{"compound": "Mg9Si5", "space_group": "P63/m", "system": "Ga substituting for Si (site 2 of 3), 1 in 10", "method": "AM05", "density of states within about 0.4 eV of the Fermi level [states/eV per atom]": 0.216}
{"compound": "CuWTi", "space_group": "P4/nmm, No. 129", "method": "vdW-DF", "remark": "doubtful: it includes the strain energy of another functional's geometry", "formation energy [eV/atom]": -0.09}
{"compound": "YMg3Ca2", "space_group": "P4/mmm, No. 123", "system": "substitutional zinc on the magnesium site (Zn_Mg) (14-fold site), 1-in-12 replacement", "method": "DFT-r2SCAN", "substitution energy [eV]": -0.31}
{"compound": "AlAgZr", "space_group": "P-6m2, No. 187", "system": "(11-20) slab, 11.2 Å thin film", "method": "DFT-r2SCAN", "density of states within about 0.2 eV of the Fermi level [states/eV per atom]": 0.808}
{"compound": "Bi3Sr8SbO2", "space_group": "Amm2, No. 38", "method": "PBEsol+D3(BJ)", "mean electron effective mass [m_e]": 0.10}
{"compound": "MnFe2Pt2Ni5", "space_group": "C2/m", "system": "neutral Pt vacancy, 30-atom cell", "method": "r²SCAN+rVV10", "density of states within about 0.4 eV of the Fermi level [states/eV per atom]": 0.570, "spin polarisation near the Fermi level [%]": -46.65, "net spin moment of the cell [μB]": 43.3, "largest spin moment on one atom [μB]": 3.744}
{"compound": "MnVRb2F6", "space_group": "Fm-3m, No. 225", "system": "neutral rubidium vacancy defect (Va_Rb), calculated in a cell of 30 atoms", "method": "LDA+U", "net spin moment of the cell [μB]": 7, "largest spin moment on one atom [μB]": 4.549}
{"compound": "Ag3Pt", "space_group": "C2/m, No. 12", "system": "(010) slab, 8.5 Å thin film", "method": "DFT (LDA)", "work function [eV]": 4.76}
{"compound": "VNb4Si3", "space_group": "C2/c, No. 15", "system": "neutral silicon vacancy defect (Va_Si) (next to 8 Nb and 2 Si), 32-atom cell, chemical potentials of the pure elements", "method": "DFT-PBEsol", "formation energy [eV]": 3.28}
{"compound": "AgAu2", "space_group": "Pnma, No. 62", "system": "neutral gold vacancy defect (v_Au) (site 2 of 2), calculated in a cell of 24 atoms", "method": "DFT (LDA)", "density of states within about 0.4 eV of the Fermi level [states/eV per atom]": 0.274}
{"compound": "Cu2BaSe2", "space_group": "Pnma, No. 62", "system": "(001) slab, 16.0 Å thin film", "method": "DFT-PBEsol", "electron affinity [eV]": 2.31}
{"compound": "Ni5Pt3", "space_group": "C2/m, No. 12", "system": "substitutional iron on the nickel site (Fe_Ni) (next to 9 Ni and 3 Pt), 1-in-15 replacement", "method": "DFT-r2SCAN", "substitution energy [eV]": -0.49}